Simulation summary

InGaZnO₄ (amorphous), O atom (bonded to 2 In, 1 Ga and 1 Zn at 1.94 to 2.28 Å), pristine, quenched model 2 / HSE06 on r2SCAN geometries (remark: such values missed their lab check; a learned potential made the glass; the sign means little, as η is near 1) / C_Q(¹⁷O): 2.15 MHz
amorphous In-Ga-Zn oxide (In:Ga:Zn = 4:1:1), O atom (bonded to 2 In, 1 Ga and 1 Zn at 2.12 to 2.20 Å), defect-free, quenched sample 2 / DFT (r2SCAN) (remark: such values missed their lab check; a learned potential made the glass; the sign means little, as η is near 1) / C_Q(¹⁷O): 1.67 MHz / electric field gradient asymmetry parameter: 0.95
non-crystalline In–Ga–Zn oxide with [In]:[Ga]:[Zn] = 1:1:2, O atom (bonded to 1 In and 3 Zn at 1.87 to 2.18 Å), pristine, quenched model 1 / DFT (r2SCAN) (remark: such values missed their lab check; a learned potential made the glass) / C_Q(¹⁷O): -3.15 MHz / electric field gradient asymmetry parameter: 0.11
amorphous In-Ga-Zn oxide (In:Ga:Zn = 1:3:2), O atom (bonded to 2 In and 1 Ga; 3.69 Å from the defect) at interstitial H (charge +1; as a hydroxyl; nearest metals Ga at 2.5 Å, In at 2.6 Å, Zn at 2.7 Å, Ga at 2.9 Å and Ga at 3.3 Å) / DFT (r2SCAN) (remark: such values missed their lab check; a learned potential made the glass) / C_Q(¹⁷O): 4.59 MHz / electric field gradient asymmetry parameter: 0.57